First-principles data

compound; space group; functional; result
Al1 Mg14 Zr1; Amm2, No. 38; r2SCAN meta-GGA; "interband contribution to ε_2 at 3 eV 7.5; interband contribution to ε_2 at 5 eV 1.3"
Y8GeTe4S3; R-3m; r2SCAN+rVV10; "interband contribution to ε_2 at 3 eV 6.1; interband contribution to ε_2 at 5 eV 7.9"
Au2 Li5 Tl1; I4/mmm, No. 139; r2SCAN meta-GGA; "interband contribution to ε_2 at 0.5 eV 81; interband contribution to ε_2 at 0.75 eV 47; interband contribution to ε_2 at 1 eV 31; interband contribution to ε_2 at 1.25 eV 33; interband contribution to ε_2 at 1.5 eV 25; interband contribution to ε_2 at 2 eV 10"
Au5 Cu6 Ga1; Cmmm, No. 65; r2SCAN meta-GGA; "interband contribution to ε_2 at 3 eV 7.8; interband contribution to ε_2 at 5 eV 5.2"
Cu1 Mo1 Ti4; P4/mmm, No. 123; r2SCAN meta-GGA; "interband contribution to ε_2 at 0.5 eV 77; interband contribution to ε_2 at 0.75 eV 44; interband contribution to ε_2 at 1 eV 33; interband contribution to ε_2 at 1.25 eV 35; interband contribution to ε_2 at 1.5 eV 31; interband contribution to ε_2 at 2 eV 24"
Heusler LiAg₂In; Fm3̄m, No. 225; r2SCAN meta-GGA; "interband contribution to ε_2 at 3 eV 14; interband contribution to ε_2 at 5 eV 4.4"
Au1 Sb2 Te1; R3̄m, No. 166; r2SCAN+rVV10; "interband contribution to ε_2 at 0.5 eV 116; interband contribution to ε_2 at 0.75 eV 69; interband contribution to ε_2 at 1 eV 52; interband contribution to ε_2 at 1.25 eV 40; interband contribution to ε_2 at 1.5 eV 25; interband contribution to ε_2 at 2 eV 11"
Cu1 Sn1 Ti1 Zn1; Pmmm, No. 47; r2SCAN meta-GGA; "interband contribution to ε_2 at 0.5 eV 22; interband contribution to ε_2 at 0.75 eV 22; interband contribution to ε_2 at 1 eV 20; interband contribution to ε_2 at 1.25 eV 17; interband contribution to ε_2 at 1.5 eV 16; interband contribution to ε_2 at 2 eV 19"
Cu4 Si3 Y1; P4/mmm, No. 123; r2SCAN meta-GGA; "interband contribution to ε_2 at 3 eV 13; interband contribution to ε_2 at 5 eV 8.6"
Pa1 Sc3 Tc3; R3m, No. 160; r2SCAN meta-GGA; "interband contribution to ε_2 at 3 eV 23; interband contribution to ε_2 at 5 eV 11"
Au1 Pt2 Sc4 Zn1; R3̄m, No. 166; r2SCAN meta-GGA; "interband contribution to ε_2 at 0.5 eV 108; interband contribution to ε_2 at 0.75 eV 44; interband contribution to ε_2 at 1 eV 20; interband contribution to ε_2 at 1.25 eV 11; interband contribution to ε_2 at 1.5 eV 7.8; interband contribution to ε_2 at 2 eV 6.2"
Cl4 La1 Ra1; C2/c, No. 15; r2SCAN+rVV10; "interband contribution to ε_2 at 0.5 eV 0.41; interband contribution to ε_2 at 0.75 eV 0.37; interband contribution to ε_2 at 1 eV 0.32; interband contribution to ε_2 at 1.25 eV 0.33; interband contribution to ε_2 at 1.5 eV 0.50; interband contribution to ε_2 at 2 eV 2.6"
Au2 Sb3; R3̄m, No. 166; r2SCAN meta-GGA; "interband contribution to ε_2 at 3 eV 5.5; interband contribution to ε_2 at 5 eV 2.5"
CaAuGa3; Cmcm; r2SCAN meta-GGA; "interband contribution to ε_2 at 0.5 eV 61; interband contribution to ε_2 at 0.75 eV 43; interband contribution to ε_2 at 1 eV 29; interband contribution to ε_2 at 1.25 eV 21; interband contribution to ε_2 at 1.5 eV 21; interband contribution to ε_2 at 2 eV 15"
Ag2 Au1 Ca4; R3̄m, No. 166; r2SCAN meta-GGA; "interband contribution to ε_2 at 0.5 eV 87; interband contribution to ε_2 at 0.75 eV 72; interband contribution to ε_2 at 1 eV 34; interband contribution to ε_2 at 1.25 eV 20; interband contribution to ε_2 at 1.5 eV 10; interband contribution to ε_2 at 2 eV 4.7"
Mg1 Pd6 Te2; P6̄2m, No. 189; r2SCAN meta-GGA; "interband contribution to ε_2 at 3 eV 13; interband contribution to ε_2 at 5 eV 5.5"